Simulation summary

- Rb2WO4 (C2/m): hybrid DFT (HSE06) calculated minimum direct band gap 6.31 eV